Formula  System  Theory  Remark  Energy of reaction (final minus initial state) [eV]
a Ge dangling bond (backed by three Ge) near the interface of GeO2 on Ge(001)  1.5 Å into the Ge from interface 2, total charge 0, reaction: Ge• + H2O → Ge-OH + H  LC-ωPBE  one path at one site in one model; the end is hardly a minimum; not checked against measurements  1.42
O dangling bond (backed by two Al) near the interface of amorphous Al2O3 on monolayer MoS2  1.7 Å into the amorphous Al2O3 from interface 1, total charge 0, reaction: O-H + H′2 → O-H′ + HH′  RPBE  one path at one site in one model; an end point may not be fully relaxed; the path dips below its start; not checked against measurements  -0.07
regular Si-O bond near the interface of SiO2 on Si(001)  0.7 Å into the amorphous SiO2 from interface 1, total charge 0, reaction: among the atoms of Si-O + HCl, a step that breaks Cl-H and forms Si-Cl and O-H  hybrid DFT (HSE06)  one path at one site in one model; not checked against measurements  1.48
oxygen vacancy near the a-ZrO2/a-Al2O3 interface  1.9 Å into the amorphous Al2O3 from interface 1, total charge +2, reaction: H in the O vacancy + H on a nearby anion → the vacancy + H2  hybrid DFT (HSE06)  one path at one site in one model; an end point may not be fully relaxed; the reactants have a lower arrangement; the products have a lower arrangement; not checked against measurements  0.13
Si dangling bond with two Ge back bonds and one O back bond near the interface between a HfO2/SiO2 stack and Si0.75Ge0.25(001) strained to the Si lattice constant  0.4 Å into the Si0.75Ge0.25 from interface 4, the lower (001) face of Si0.75Ge0.25 against SiO2, total charge 0, reaction: Si• + HF → Si-F + H  HISS  one path at one site in one model; the molecule starts bonded to another atom; the released atom ends up bonded, not free; an end point may not be fully relaxed; the path dips below its start; not checked against measurements  -1.25
As_2O≡Ga• defect near the interface of Al2O3 on cation-ended In0.5Ga0.5As(001)  0.5 Å into the In0.5Ga0.5As from interface 2, the lower cation-terminated (001) face of In0.5Ga0.5As against Al2O3, total charge 0, reaction: Ga-F + H2O → Ga-OH + HF  DFT (r2SCAN)  one path at one site in one model; an end point may not be fully relaxed; the path dips below its start; the path dips below its end; not checked against measurements  -0.13
an O vacancy near the interface of SiO2 on Si0.5Ge0.5(001) strained to Si  2.0 Å into the amorphous SiO2 from interface 1, total charge 0, reaction: Si-Si + HF → Si-F + H-Si  RPBE  one path at one site in one model; an end point may not be fully relaxed; the path dips below its end; the products have a lower arrangement; not checked against measurements  -0.36
Ga dangling bond back-bonded to three N atoms near the interface of SiO2 on the polar faces of Al0.25Ga0.75N  0.6 Å into the Al0.25Ga0.75N from interface 1, the metal face, (0001), of Al0.25Ga0.75N against SiO2, total charge 0, reaction: among the atoms of Ga-H + HCl, a step that breaks Ga-O, Ga-H and Cl-H and forms Al-Cl and H-H  DFT (r2SCAN)  one path at one site in one model; an end point may not be fully relaxed; may include a change elsewhere in the stack; the path dips below its end; not checked against measurements  -1.23
C dangling bond back-bonded to three Si atoms near the interface of SiO2 on the polar (0001) and (000-1) faces of 4H-SiC  0.8 Å into the 4H-SiC from interface 2, the C face, (000-1), of 4H-SiC against SiO2, total charge 0, reaction: C-H + HCl → C-Cl + H2  RPBE  one path at one site in one model; an end point may not be fully relaxed; the reactants have a lower arrangement; the products have a lower arrangement; not checked against measurements  4.29
normal near-interface Zr-O bond in the o-Hf0.5Zr0.5O2(100) on a-SiO2 system  0.6 Å into the orthorhombic Hf0.5Zr0.5O2 from interface 1, total charge 0, reaction: Zr-O + H2O → Zr-OH + H-O  hybrid DFT (HSE06)  one path at one site in one model; not checked against measurements  -0.40
N vacancy near the interface of Si3N4 on the polar faces of Al0.25Ga0.75N  3.3 Å into the Al0.25Ga0.75N from interface 2, the N face, (000-1), of Al0.25Ga0.75N against Si3N4, total charge +2, reaction: H in the N vacancy → the vacancy + H on a nearby anion  hybrid DFT (HSE06)  one path at one site in one model; not checked against measurements  -0.58
Si3≡Si• dangling bond near the HfSiO4/Si(001) interface  0.5 Å into the Si from interface 2, the lower (001) face of Si against HfSiO4, total charge 0, reaction: Si-Cl + H2O → Si-OH + HCl  DFT (r2SCAN)  one path at one site in one model; not checked against measurements  1.37